First-principles data

With DD-r²SCANH with spin-orbit coupling, we obtain for BiGa2AsO6 [R3, no. 146] a calculated bandgap of 5.20 eV.
Calculations on Ba3MgO4 [R-3c, no. 167] with TASK yield a calculated bandgap of 3.78 eV.
Calculations on ZnInAlO4 [Cmcm, no. 63] with HSE06 hybrid DFT yield a calculated minimum direct band gap of 3.51 eV and a calculated electronic band gap E_g with SOC included of 3.34 eV.
With r²SCAN+rVV10, we obtain for Li17Th2Bi5Te5 [P3m1, no. 156] a total magnetic moment per atom of 0.00 μ_B/atom.
Calculations on the (112) surface of Cd12As7Te2 [C2/m] with r2SCAN meta-GGA yield a surface formation energy of 0.34 J/m².
Calculations on SrAl4O7 [C2/c, no. 15] (carriers: electrons) with HSE06 with spin-orbit coupling where it matters, over all directions yield an electron band mass of 0.44 mₑ.
Calculations on NH4Mo7S14·3NH3(0001) [P3, no. 143] with r²SCAN+rVV10 yield a surface formation energy of 0.18 J/m².
Calculations on CdB4O7 [Pmn21] with r2SCAN meta-GGA yield a shear elastic modulus of 105 GPa and a Young's modulus of 249 GPa.
With the study of doping limits (r²SCAN, against HSE06's band edges), we obtain for Lu7BiO12 [C2/c, no. 15] a p-type Fermi-level pinning energy above the valence-band maximum of 0.21 eV and an E_C − E_F at the n-type doping limit of 1.84 eV.
As measured, W2B (I4/mcm) has a formation enthalpy of -87 kJ/mol (single crystal). With r2SCAN meta-GGA, we obtain for W2B [Fddd] a formation enthalpy of -0.26 eV/atom.
With r2SCAN meta-GGA, we obtain for a neutral Ta vacancy in NaLi2TaO4 [C2/c] a change in total cell magnetization due to one vacancy of 1 Bohr magnetons.
With r2SCAN meta-GGA, we obtain for Ba4CaZnSe2O12 [R-3m] a calculated bandgap of 1.17 eV.
With r²SCAN+rVV10, we obtain for BaCuInS3 [Cmcm, no. 63] a formation enthalpy of -1.23 eV/atom.
With r2SCAN meta-GGA, we obtain for Lu15In4HfN20 [R3m, no. 160] a shear elastic modulus of 131 GPa and a Young's modulus of 320 GPa.
Calculations on KLa3S2F6(110) [P4mm, no. 99] with r2SCAN meta-GGA yield a surface formation energy of 0.57 J/m².
With HSE06 hybrid DFT, we obtain for GdUO4 [I41/amd, no. 141] a calculated bandgap of 2.30 eV.